Calculations on Mg4In4Ga [Cm] with MACE-MPA-0 (machine-learned potential) yield a Debye temperature from elastic constants of 156.4 K.

Calculations on the tungsten molybdenum chromium carbide WMoCrC3 [Amm2, no. 38] with r2SCAN yield a Debye temperature from elastic constants of 767.0 K.